Calculated properties

Q: What does r2SCAN+rVV10 give for a statistically disordered mixed crystal of Sc0.75Ti0.25Te (P63/mmc)?
A: The mean nearest neighbour distances (Sc–Te) is 2.93 Å and the mean nearest neighbour distances (Ti–Te) is 2.90 Å.